According to r2SCAN+rVV10, BiNiZr (Cmcm, #63) has a calculated monolayer bandgap Eg of 0.00 eV.
At the DFT-HSE06 level, C7H5CaNO5 (P21/c, #14) shows a calculated monolayer bandgap Eg of 4.96 eV.
At the r2SCAN+rVV10 level, AlCuCa2 (R3m, #160) shows a calculated monolayer bandgap Eg of 0.00 eV.
According to DFT-HSE06, RhOF (Pmmn, #59) has a calculated monolayer bandgap Eg of 2.29 eV.